First-principles data

At the r2SCAN+rVV10 level, an MFM capacitor at 0 V (ferroelectric: Pca21 Hf0.5Zr0.5O2 (111), both electrodes: Rh (111)) (6 cation planes thick, ordered alloy, fcc Rh strained to fit the film, abrupt single-domain model, polarization counted from cubic fluorite, polarized from bottom to top, with one O vacancy just above cation plane 5 from the bottom (by its place in the cubic fluorite), on a site that is threefold in the bulk, one per 45 Å², neutral cell) (remark: not checked against measurements; the defect is spread over several sites) shows a ΔE_vac (ref. O2, 0 K, uncorrected) of 5.13 eV, a Bader electron transfer from the defect to the bottom electrode atoms of 0.10 and a Bader electron transfer ΔN (defect → top-electrode atoms) of 0.66.